{"formula": "amorphous SiO2 with 4.1 OH/nm²", "case": "tetrakis(ethylmethylamido)hafnium adsorbed on a full inhibitor layer of (dimethylamino)trimethylsilane (bound by SiMe3(NMe2) + H* → SiC3H9* + C2H7N; 2.8 per nm²), less one molecule per cell,, 1.45 nm² cell", "xc": "optB88-vdW//r2SCAN+rVV10", "remark": "not checked against measurements; one patch of a glass that a learned potential made; the slab has a lower form", "energy of molecular adsorption, with negative values meaning bound [eV]": -1.19}